Calculations on monoclinic OsPdRe3Ti5 (Pm) with r²SCAN yield a volume of 15 Å³ per atom.

Calculations on rhombohedral Be13C5N2 (R3m) with r²SCAN yield a volume of 7 Å³ per atom.

With r²SCAN, we obtain for monoclinic Al2BaO6Zr (C2/c) a volume of 14 Å³ per atom.

Calculations on orthorhombic Mo2NiRu (Pmmn) with r²SCAN yield a volume of 14 Å³ per atom.